{"formula": "MnAl2O5", "sg": "Cmcm", "xc": "hybrid DFT (HSE06)", "magnetic moment per atom [Bohr magnetons per atom]": 0.00}
{"formula": "CaRu2Se5", "sg": "Pc", "xc": "DFT (r2SCAN)", "magnetic moment per atom [Bohr magnetons per atom]": 0.00}
{"formula": "BaIr2O5", "sg": "Cmcm", "xc": "DFT (r2SCAN)", "magnetic moment per atom [Bohr magnetons per atom]": 0.00}
{"formula": "CuCoCr2Te6", "sg": "I41/amd", "xc": "r2SCAN+rVV10", "magnetic moment per atom [Bohr magnetons per atom]": 0.00}